First-principles data

Q: What does DFT-r2SCAN give for CaLaGaGe (#38)?
A: The states at the Fermi level per eV per atom of its element (Ge 4p) is 0.083.

Q: What does r2SCAN+rVV10 shifted to the HSE06 gap give for ZnIn2SnCl6 (P1)?
A: The refractive index at 589 nm (at 27° from a) is 2.16, the refractive index at 589 nm (at 16° from b) is 2.29 and the refractive index at 589 nm (at 34° from c) is 2.37.

Task: estimate the DFT-r2SCAN result for Sc2Cu4Ga3 (Cmce).
Answer: unscreened plasma energy of free electrons 3.97 eV, least unscreened plasma energy over polarisations 3.40 eV, lowest plasmon 14.16 eV, plasmonic quality −ε1/ε2 at 633 nm 0.67, sunlight absorbed by an opaque piece 34 % and daylight through a 10 nm film 36 %

Task: estimate the DFT-HSE06 result for Tl4InI5 (#87).
Answer: calculated band gap 2.2 eV

Q: What does r2SCAN+U give for Fe5O3F7 (#5)?
A: The electron density of states mass is 15 m_e, the effective density of conduction states at 300 K is 1.4e+21 per cm³, the distance to the next conduction band of its spin is 0.03 eV, the distance to the conduction bottom of the other spin is 0.27 eV, the hole density of states mass is 14 m_e and the effective density of valence states at 300 K is 1.3e+21 per cm³.

Q: What does DFT-r2SCAN give for Ti2TaSi2 (#127)?
A: The permittivity at 633 nm (ε1) is 2.3 and the permittivity at 633 nm (ε2) is 18.

Task: estimate the DFT-r2SCAN result for Ba3ZnGa2 (#65).
Answer: bulk modulus 25 GPa

Task: estimate the r2SCAN+rVV10 result for Ba2IrCuN (P4/mmm).
Answer: unscreened plasma energy of free electrons 4.30 eV, least unscreened plasma energy over polarisations 3.34 eV, lowest plasmon 10.97 eV, interband onset 0.68 eV, plasmonic quality −ε1/ε2 at 633 nm 0.06 and sunlight absorbed by an opaque piece 52 %

Task: estimate the DFT-r2SCAN result for UNiGe (#62).
Answer: formation energy -0.5 eV per atom

Task: estimate the r2SCAN+rVV10 result for C14H12F2O8Zn (#15).
Answer: field gradient Vzz (Zn) 5.05 ×10²¹ V/m², field gradient's asymmetry (Zn) 0.87, quadrupole coupling size (Zn) 14.9 MHz, highest NQR line (Zn) 4.03 MHz, field gradient Vzz (F) 27.5 ×10²¹ V/m² and field gradient's asymmetry (F) 0.13

Q: What does DFT-r2SCAN give for Sr2Co3RuGe4 (P-4m2)?
A: The nearest neighbours (Co–Ge) is 2.37 Å, the nearest neighbours (Ru–Ge) is 2.38 Å and the nearest neighbours (Sr–Ge) is 3.28 Å.

Q: What does DFT-r2SCAN give for Ti3Co2In3 (#189)?
A: The log moment slope with log volume is 2.06 and the hydrostatic bulk modulus is 121 GPa.

Task: estimate the DFT-r2SCAN result for LaNi3CuAl (#187).
Answer: mean Bader basin volume (La) 20.5 Å³, mean Bader basin volume (Ni) 16.2 Å³, mean Bader basin volume (Cu) 13.1 Å³ and mean Bader basin volume (Al) 8.1 Å³

Q: What does DFT-r2SCAN give for Zr6NiP2 (#189)?
A: The mean Bader basin volume (Zr) is 16.8 Å³, the mean Bader basin volume (Ni) is 20.1 Å³ and the mean Bader basin volume (P) is 23.5 Å³.

Task: estimate the r2SCAN+rVV10 result for BaYS2 (#166).
Answer: width of hyperbolic range 0.00 eV and mean interband ε2 from 800 to 2500 nm 2.1

Task: estimate the r2SCAN+rVV10 result for Na8Sb2Se (#71).
Answer: calculated least direct gap 0.88 eV and calculated band gap with spin-orbit coupling 0.78 eV

Task: estimate the DFT-r2SCAN result for Pd2Pt3 (I4/mmm).
Answer: interband ε2 (0.5 eV) 100, interband ε2 (0.75 eV) 64, interband ε2 (1 eV) 47, interband ε2 (1.25 eV) 37, interband ε2 (1.5 eV) 31 and interband ε2 (2 eV) 19

Q: What does r2SCAN+rVV10 give for Hg4MnTe5 (#82)?
A: The distance to the next valence band of its spin is 0.00 eV.

Task: estimate the DFT-r2SCAN result for Ti5NbGa4 (#123).
Answer: unscreened plasma energy of free electrons 3.01 eV, least unscreened plasma energy over polarisations 1.07 eV, lowest plasmon 17.59 eV, plasmonic quality −ε1/ε2 at 633 nm 0.08, sunlight absorbed by an opaque piece 42 % and daylight through a 10 nm film 21 %

Q: What does DFT-r2SCAN give for EuPdAu4 (R3m)?
A: The calculated band gap is 0.0 eV.

Task: estimate the r2SCAN+U result for cobalt gallate (#74).
Answer: gap slope with pressure 20.5 meV/GPa, calculated gap slope with log volume -4.20 eV, calculated least direct gap slope with log volume -4.20 eV, log moment slope with log volume 0.07 and hydrostatic bulk modulus 205 GPa

Task: estimate the DFT-r2SCAN result for Nb6NiGa (Pm-3).
Answer: elastic constant (C11) 332 GPa, elastic constant (C12) 106 GPa and elastic constant (C44) 62.9 GPa

Q: What does DFT-r2SCAN give for Ti5Si (#189)?
A: The formation energy is -0.3 eV per atom.

Q: What does DFT-r2SCAN give for Y2Cu3Al (Fmmm)?
A: The width of hyperbolic range is 0.00 eV and the mean interband ε2 from 800 to 2500 nm is 39.